Simulation summary

At the HSE06 level, a film, in (11-20) orientation, of Ba<sub>2</sub>MgAu<sub>6</sub>Al (about 10 Å thick (on the ordered crystal's own axes), with Cu for the outermost Au) shows a density of states within about 0.2 eV of the Fermi level of 0.386 states/eV per atom.
At the HSE12s level, the (11-20) surface of Sc4PtNi3 (R-3m) (8.9 Å film) (remark: doubtful) shows a density of states within about 0.2 eV of the Fermi level of 0.425 states/eV per atom.
At the PBEsol level, a (11-20)-oriented surface of HfTaNb (P3m1) (9.4 Å film) shows a density of states within about 0.2 eV of the Fermi level of 1.357 states/eV per atom.
According to PBEsol, a (001)-oriented surface of ZrGe (Pnma) (10.7 Å film) has a density of states within about 0.2 eV of the Fermi level of 0.510 states/eV per atom.
At the HSE06 level, Ti<sub>5</sub>Te<sub>4</sub> (I4/m) shows a density of states within about 0.2 eV of the Fermi level of 0.515 states/eV per atom.
According to HSE06, SrLaTeSe (R3m) has a density of states within about 0.2 eV of the Fermi level of 0.391 states/eV per atom and a mean Fermi velocity of 5.976 10⁵ m/s.
At the HSE06 level, a film, in (100) orientation, of Mg<sub>2</sub>LaSnGe (about 9 Å thick, with In for the outermost Mg) (remark: doubtful) shows a density of states within about 0.2 eV of the Fermi level of 0.428 states/eV per atom.
At the PBEsol level, a (100)-oriented surface of YPt<sub>2</sub>GaSi (P4/nmm) (6.2 Å film) shows a density of states within about 0.2 eV of the Fermi level of 0.668 states/eV per atom.
According to HSE06, a (100)-oriented surface of La<sub>2</sub>YNi<sub>2</sub>B<sub>2</sub>N<sub>3</sub> (I4/mmm) (3.6 Å film) (remark: doubtful) has a density of states within about 0.2 eV of the Fermi level of 0.344 states/eV per atom.
At the PBEsol level, a (100)-oriented surface of Pd<sub>5</sub>Ag<sub>7</sub> (C2/m) (6.4 Å film) (remark: doubtful) shows a density of states within about 0.2 eV of the Fermi level of 0.491 states/eV per atom.
At the PBEsol level, a (001)-oriented surface of Mg<sub>3</sub>PtPd (Cmcm) (9.1 Å film) shows a density of states within about 0.2 eV of the Fermi level of 0.382 states/eV per atom.
At the r2SCAN+rVV10 level, a (100)-oriented surface of Ni<sub>2</sub>ZrGe<sub>2</sub> (P4/nmm) (7.6 Å film) shows a density of states within about 0.2 eV of the Fermi level of 0.666 states/eV per atom.
According to HSE06, a (100)-oriented surface of IrCoNi<sub>2</sub>Al<sub>4</sub> (I4mm) (6.0 Å film) has a density of states within about 0.2 eV of the Fermi level of 0.429 states/eV per atom.
At the r2SCAN level, the (11-20) surface of Ru5Pt (P-6m2) (8.1 Å film) shows a density of states within about 0.2 eV of the Fermi level of 1.317 states/eV per atom.
At the HSE06 level, the (110) surface of YScRuAg (P4mm) (4.7 Å film) shows a density of states within about 0.2 eV of the Fermi level of 0.584 states/eV per atom.
At the PBEsol level, a (110) film of ScAuAg (about 7 Å thick, with Pd for the outermost Ag) shows a density of states within about 0.2 eV of the Fermi level of 0.656 states/eV per atom.
According to r2SCAN, Mg2Pd3Zn4 (C2/m) has a density of states within about 0.2 eV of the Fermi level of 0.280 states/eV per atom.
According to r2SCAN-L, a (11-20)-oriented surface of Ba<sub>2</sub>PtCuZn<sub>6</sub> (R-3m) (9.9 Å film) has a density of states within about 0.2 eV of the Fermi level of 0.490 states/eV per atom.
At the TASK level, AlBiS2 (P2/c) shows a density of states within about 0.2 eV of the Fermi level of 0.087 states/eV per atom.
According to rMS-RPBEl, a (10-10)-oriented surface of Y<sub>3</sub>NiCu<sub>2</sub>Al<sub>3</sub> (P-62m) (18.0 Å film) has a density of states within about 0.2 eV of the Fermi level of 0.801 states/eV per atom.
At the HISS level, a (11-20)-oriented surface of Sr<sub>2</sub>NiCu (R3m) (6.2 Å film) shows a density of states within about 0.2 eV of the Fermi level of 0.682 states/eV per atom.
At the PBEsol level, Zr3MoAl2N2 (P3m1) shows a density of states within about 0.2 eV of the Fermi level of 0.377 states/eV per atom, a shear modulus (Hill average) of 103.4 GPa, a Young's modulus (Hill average) of 255.0 GPa, an elastic constant C11 of 281.3 GPa, an elastic constant C12 of 85.59 GPa and an elastic constant C13 of 106.7 GPa.
At the r2SCAN level, the (10-10) surface of YbNiAl (P-62m) (17.1 Å film) (remark: doubtful) shows a density of states within about 0.2 eV of the Fermi level of 1.671 states/eV per atom.
At the HSE06 level, Zr2AlN (R-3m) shows a density of states within about 0.2 eV of the Fermi level of 0.304 states/eV per atom and a mean Fermi velocity of 5.735 10⁵ m/s.
According to PBEsol, a (001)-oriented surface of NiBi<sub>2</sub>O<sub>6</sub> (P4<sub>2</sub>/mnm) (4.9 Å film) has a density of states within about 0.2 eV of the Fermi level of 0.879 states/eV per atom, a spin polarisation near the Fermi level of -90.88 % and a largest spin moment on one atom of 0.385 μB.
According to r2SCAN, a (101)-oriented surface of Nb<sub>5</sub>SiAs<sub>2</sub> (I4/mcm) (11.4 Å film) has a density of states within about 0.2 eV of the Fermi level of 0.545 states/eV per atom.
At the r2SCAN level, a (10-11)-oriented surface of Cu<sub>2</sub>Sb<sub>3</sub> (R-3c) (5.6 Å film) (remark: doubtful) shows a density of states within about 0.2 eV of the Fermi level of 0.261 states/eV per atom.
According to r2SCAN, a (100)-oriented surface of ScAg<sub>8</sub> (I4/mmm) (8.6 Å film) (remark: doubtful) has a density of states within about 0.2 eV of the Fermi level of 0.506 states/eV per atom.
At the PBEsol level, a (10-10)-oriented surface of Y<sub>3</sub>MnAl<sub>3</sub>Ge<sub>2</sub> (P-62m) (17.9 Å film) (remark: not the ground state) shows a density of states within about 0.2 eV of the Fermi level of 0.612 states/eV per atom, a spin polarisation near the Fermi level of -51.50 % and a largest spin moment on one atom of 2.318 μB.
At the HSE06 level, a (100)-oriented surface of FePd<sub>6</sub>Zn<sub>5</sub> (C2/m) (13.0 Å film) shows a density of states within about 0.2 eV of the Fermi level of 0.227 states/eV per atom, a spin polarisation near the Fermi level of -1.44 % and a largest spin moment on one atom of 3.589 μB.
According to HSE06, Ba<sub>3</sub>Ga<sub>2</sub>Si<sub>4</sub> (C2/m) has a density of states within about 0.2 eV of the Fermi level of 0.363 states/eV per atom.
According to WC, Cd2NaKSb2 (P-3m1, No. 164) has a density of states within about 0.2 eV of the Fermi level of 0.050 states/eV per atom.